Calculated properties

We ran ωB97M-V//ωB97X-D3(BJ) on the gas-phase dissociative ionization e⁻ + LaMe2 → LaMe + CH3⁺ + 2 e⁻ (remark: not checked against measurements) and found that its thermodynamic energy threshold E_thr at 0 K is 12.24 eV. We ran r²SCAN on r²SCAN+rVV10 geometries on an O atom (in C5H13O2Si; bonded to C and Si, and to Hf of the surface; one of 2 alike) of the adsorbed product of the step O-H* + Si(nPr)(OMe)3 → O-Si(nPr)(OMe)2* + MeOH on hydroxylated monoclinic HfO2(-111) surface (2.3 terminal OH/nm², 2.3 bridging OH/nm²) (0.76 nm⁻² coverage) (remark: the product may have lower forms) and found that its ground-state QTAIM charge of O is -1.37 e, its q_Bader(O) with the core hole (hole charge included) is -0.81 e, its change in adsorbate Bader electron population from the ground state to the core-hole state (overestimates electron transfer) is 0.19 and its full span of initial-state O 1s XPS shifts within the set of like atoms (highest − lowest) is 0.21 eV. When the gas-phase dissociative electron attachment e⁻ + TiMeCl → TiCl + CH3⁻ is calculated with CCSD(T)//ωB97X-D3(BJ) (remark: not checked against measurements), the thermodynamic energy threshold E_thr at 0 K is 2.79 eV. When gaseous IrHCl2 is calculated with ωB97M-V//PBE0-D3(BJ), the multiplicity (2S + 1) of the ground state is 3. We ran ωB97M-V without VV10//ωB97X-D3(BJ) on gaseous IrF3(NH2) (name: amidotrifluoroiridium) (remark: not checked against measurements) and found that its mean static electronic polarizability ⟨α⟩ is 8.18 Å³. When a free-standing (010) film of 6 cation layers cut from polar orthorhombic (Pca21) Hf0.5Zr0.5O2 (polar axis c, Hf and Zr in alternate planes, bare) is calculated with PBEsol on r²SCAN+rVV10 geometries (remark: not checked against measurements), the surface energy σ (mean of both faces) is 1.80 J/m², the total energy relative to the bulk m-phase (P21/c) is 553.9 meV per cation, the bulk energy difference ΔE, parent phase minus monoclinic (P21/c) phase is 55.2 meV per cation and the absolute difference in E_vac between the top and bottom surfaces is 0.00 eV. When the reaction C4H9O2* + H2O → C4H10O2 + OH* at a full inhibitor layer of butanal (bound by butanal + H* → C4H9O*; 3.0 per nm²) on hydroxylated monoclinic ZrO2(-111), with 4.5 bridging OH per nm² (1.33 nm² cell) is calculated with r²SCAN+rVV10, the ZPE correction to the transition-state energy, relative to the separated reactants is 0.09 eV. We ran rev-vdW-DF2 on Mo(PF2)(PF3)2 adsorbed on the Mo(110) surface and found that its minimum Mo-Mo bond length between adsorbate and surface is 2.49 Å, its shortest P–Mo bond length between adsorbate and surface is 2.40 Å, its shortest F–Mo bond length between adsorbate and surface is 2.43 Å, its maximum Mo–P bond distance in the adsorbate is 2.88 Å, its maximum F–P bond distance in the adsorbate is 1.76 Å and its intramolecular Mo–F bond length of the adsorbed species is 2.34 Å. We ran HSE06 on r²SCAN+rVV10 geometries on α-PbO2-type TiO2 with 2 Sn substituted for Ti per 8 formula units (one quasi-random cell, stress-free, space group Pc) (remark: not checked against measurements; the α-PbO2-type cell's phonons weren't tested) and found that its calculated band-gap energy is 4.31 eV. When carbon at an interstitial site (C_i) in β-Si3N4 (space group P6_3/m, no. 176) (charge 0, spin 1, about Cs symmetry, nucleus: C with 1 N at 1.40 Å and 3 Si at 1.86 Å, part of the defect, 1.4 Å from the atom with the most spin) is calculated with DD-PBE0 on HSE06 geometries, the ¹³C isotropic hyperfine parameter a_iso is -20.0 MHz, the ¹³C anisotropic hyperfine parameter b (A∥ = a + 2b) is -0.52 MHz and the ∫(ρ↑ − ρ↓) dV over the atom's Voronoi cell is 0.112 electrons. We ran scalar-relativistic r²SCAN on a single gas-phase pair of neutral Cl and Lu atoms (lowest state identified, atoms colliding head-on, vs. initial relative kinetic energy) (remark: not checked against measurements) and found that its distance of closest approach at 1000 eV is 0.581 Å and its distance of closest approach at 3000 eV is 0.4121 Å. When As on N's site next to interstitial Ga in wurtzite GaN (space group P63mc) (charge +3, atom: As with 5 Ga at 2.29 to 2.46 Å, part of the defect) is calculated with HSE06 ΔSCF on r²SCAN geometries (remark: such values missed their lab check), the As 3d XPS chemical shift vs. As on the Ga site (q = +2) is -3.33 eV. When the second transition state in the aqueous cleavage of the Si-C bond of SiF3-CH3 (a cluster model of a low-k organosilicate) by acid hydrolysis with H3O⁺ (1 further explicit water, etchant at 1 mol/L, associative path; at this point: Si-O forms, Si-C breaks and H transfer) is calculated with ωB97M-V/SMD//B3LYP-D4, the Wiberg bond index (WBI) for the Si-C bond to the departing group is 0.49, the IAO partial charge of the central Si is 2.03 e, the net atomic charge of the leaving C from IAO population analysis is -0.89 e and the WBI of the forming Si–O bond is 0.03. When a single gas-phase pair of neutral Re and Au atoms (lowest state identified, atoms colliding head-on, vs. initial relative kinetic energy) is calculated with scalar-relativistic Hartree-Fock (remark: not checked against measurements), the distance of closest approach at 1000 eV is 0.777 Å and the distance of closest approach at 3000 eV is 0.588 Å. When the hydrogen-sulfur pair (H_i–S_O) in beta-Ga2O3 (space group C2/m, no. 12) (net charge +1, at the O lattice position having 3 Ga atoms 1.84 to 1.94 Å away) is calculated with DFT-r2SCAN (remark: such values missed their lab check, which had only other elements), the initial-state shift in Ga 2p core-electron binding energy (ΔCEBE) from its perfect-crystal value, for a single atom 2.3 Å from the defect center is 0.71 eV, the initial-state Ga 2p core-level binding-energy shift relative to the perfect crystal (single atom 2.5 Å from the defect center, lower value of the 2 inequivalent sites at that distance) is 0.54 eV, the initial-state ΔEB(Ga 2p) w.r.t. perfect crystal (one atom at r = 2.5 Å from defect center, higher-valued of 2 site types at this r) is 0.80 eV, the initial-state shift in Ga 2p core-electron binding energy (ΔCEBE) from its perfect-crystal value, for a single atom 2.8 Å from the defect center is 0.73 eV, the initial-state shift in Ga 2p core-electron binding energy (ΔCEBE) from its perfect-crystal value, for a single atom 3.0 Å from the defect center is 0.42 eV and the initial-state shift in Ga 2p core-electron binding energy (ΔCEBE) from its perfect-crystal value, for a single atom 3.3 Å from the defect center is 0.53 eV. When an In atom (bonded to 6 O; to 5 O without the defect; 2.33 Å from the defect) at an O vacancy (charge +2; the missing O was bonded to 2 In, 1 Ga and 1 Zn; nearest metals In at 2.2 Å, Ga at 2.3 Å, In at 2.3 Å, Zn at 2.9 Å and Zn at 3.4 Å) in amorphous In-Ga-Zn oxide (In:Ga:Zn = 2:1:3) is calculated with HSE06 on r²SCAN geometries (remark: such values missed their lab check, which had only other elements; a learned potential made the glass; includes a lasting rearrangement of the glass), the ¹¹⁵In NQCC (C_Q) is 204 MHz.